DFT results

r2SCAN gives Sc2AuCu (Fm-3m) a formation energy from the elements of -0.6 eV atom⁻¹.
r2SCAN predicts that hexagonal CuGdO2 (P6_3/mmc, no. 194) (at p = 1.5 GPa) has an average volume per atom of 16 Å³/atom.